First-principles data

formula & case & theory & remark & vertical level above valence band of Si0.25Ge0.75 (charge 0 to -1) [eV] & relaxation energy after the vertical transition (charge 0 to -1) [eV] & vertical level above valence band of Si0.25Ge0.75 (charge -1 to 0) [eV] & relaxation energy after the vertical transition (charge -1 to 0) [eV] & mass-weighted displacement ΔQ between the charge states (0/-1) [amu^½ Å] \\
\hline
germanium vacancy near the interface of SiO$_2$ with the (001) surface of relaxed Si$_{0.25}$Ge$_{0.75}$ & depth in Si$_{0.25}$Ge$_{0.75}$ = 4.7 Å relative to interface 2, first-shell neighbours 3×Ge, 1×Si & HSE & one site in one model; includes a wider rearrangement of the stack; not converged with the cell's size; this method missed its lab check & 0.41 & 0.20 & 0.02 & 0.18 & 5.8 \\